Computed values

- perovskite SrTiO3 with 7 Ba for Sr in 8 formula units, one quasi-random cell, stress-free: HSE06 on r2SCAN+rVV10 geometries (remark: not checked against measurements) energy relative to 0.125 perovskite SrTiO3 + 0.875 perovskite BaTiO3 12.7 meV per formula unit